First-principles data

ordered Ta0.5Nb0.5Pt (space group C2/m), ε_biax = +2.4% in the (001) plane
functional: PET-MAD-S 1.6 (machine-learned potential)
strain energy: 24.26 meV atom⁻¹
mean in-plane stress σ_∥ (positive = tensile): 9.380 GPa

GaBiO4 (space group Cmmm), under +2.25% shear between [100] and [001]
functional: DFT (LDA)
strain energy: 1.138 meV atom⁻¹
τ: 1.384 GPa

4H-gallium monoselenide, +2% [11-20] uniaxial strain, lateral dimensions fixed
functional: r2SCAN+D3(BJ)
strain energy: 3.054 meV atom⁻¹
σ (uniaxial, tension positive): 1.949 GPa

KAgSe (space group P4/nmm), under +5.4% shear between [001] and [110]
functional: r2SCAN+D3(BJ)
strain energy: 2.738 meV atom⁻¹
τ: 0.648 GPa

CsRbCd2P2 (space group P4mm), -1.6% biaxial strain in the (001) plane
functional: r2SCAN+D4+SOC
strain energy: 3.009 meV atom⁻¹
mean in-plane stress σ_∥ (positive = tensile): -1.089 GPa

Ga2Al2PAs3 (space group Fmm2), +1.5% biaxial strain parallel to (001), zero out-of-plane strain
functional: DFT (r2SCAN)
strain energy: 5.358 meV atom⁻¹
mean in-plane stress σ_∥ (positive = tensile): 2.497 GPa

CaY2SnO6 (space group R3), ε_biax = +1.5% in the (10-10) plane
functional: DFT (r2SCAN)
strain energy: 4.076 meV atom⁻¹
mean in-plane stress σ_∥ (positive = tensile): 3.111 GPa

ordered AlAs0.5Sb0.5 (space group P-4m2), -1% strain applied along the [110] axis
functional: DFT-PBEsol
strain energy: 0.499 meV atom⁻¹
σ (uniaxial, tension positive): -0.607 GPa

In4AsPSb2 (space group I-4), +2% uniaxial strain along [001]
functional: SOGGA
strain energy: 1.550 meV atom⁻¹
σ (uniaxial, tension positive): 0.854 GPa

BaSrAgBi (space group F-43m), +4.5% biaxial strain in the (111) plane, other dimensions held
functional: PET-OMAD-S (machine-learned potential)
strain energy: 27.52 meV atom⁻¹
mean in-plane stress σ_∥ (positive = tensile): 2.626 GPa

Mg2Zn3STe4 (space group R3m), +1.5% biaxial strain parallel to (11-20), zero out-of-plane strain
functional: DFT (r2SCAN)
strain energy: 4.378 meV atom⁻¹
mean in-plane stress σ_∥ (positive = tensile): 1.599 GPa

wurtzite indium monoantimonide (space group P63mc), -4.5% biaxial strain parallel to (0001), zero out-of-plane strain
functional: DFT (r2SCAN)
remark: doubtful: two programs disagree under PBEsol
strain energy: 53.47 meV atom⁻¹

Cu2CdSiS2Te2 (space group C2), -2% strain applied along the [001] axis
functional: r2SCAN+D3(BJ)-ATM
strain energy: 1.375 meV atom⁻¹
σ (uniaxial, tension positive): -0.942 GPa

YAgSn2S4 (space group P2/m), +1% strain applied along the [001] axis
functional: PET-OMat-S (machine-learned potential)
strain energy: 0.542 meV atom⁻¹
σ (uniaxial, tension positive): 0.785 GPa

RuIn3 (space group P42/mnm), +2.4% uniaxial strain along [110]
functional: DFT-PBEsol
strain energy: 5.079 meV atom⁻¹
σ (uniaxial, tension positive): 3.033 GPa

Ba3HfZrTiO9 (space group P3m1), ε_biax = +2% in the (0001) plane
functional: PET-OMat-S+D3(BJ) (machine-learned potential)
strain energy: 11.22 meV atom⁻¹
mean in-plane stress σ_∥ (positive = tensile): 6.202 GPa